Calculated properties

HSE06 run on 4H-SiC (P6_3mc, No. 186), Mg atom occupying a Si lattice site, 4H polytype, charge -1, spin 1/2, on the quasi-cubic site of Si, about Cs symmetry, nucleus: C with 4 Si at 1.88 to 1.90 Å, 2.88 Å from the atom with the most spin, mean of 2 alike finished: principal ¹³C hyperfine value (smallest in size) = 4.83 MHz, principal ¹³C hyperfine value (middle in size) = 5.03 MHz, principal ¹³C hyperfine value (largest in size) = 26.0 MHz, core-polarization part of the isotropic ¹³C hyperfine coupling = -7.75 MHz